DFT results

GGA-PBEsol predicts that the (110) facet of VCrAs2 [Pmc21] (14.4 Å thick film) has an average nearest-neighbor distance of 2.378 angstrom, a slab thickness between the outermost nuclei of 13.49 angstrom and a minimum distance between any two atoms of 2.354 angstrom. r2SCAN meta-GGA predicts that the (10-10) surface of KAlMo2O8 [P-3m1] (4.9 Å film) has an average nearest-neighbor distance of 1.801 angstrom, a slab thickness between the outermost nuclei of 6.753 angstrom and a minimum distance between any two atoms of 1.677 angstrom.